Compound	Space group	System	Theory	Remark	Result	lab value
Ga3Al2AsSb4	Cm	(010) facet, film thickness 6.4 Å	PBEsol	-	electron work function 4.88 eV	-
Mg	R-3m	(0001) facet, film thickness 13.0 Å	PBE	doubtful: it includes the strain energy of another functional's geometry	surface energy σ 0.54 J m⁻²	Mg (P63/mmc): mean surface energy = 0.79 J/m²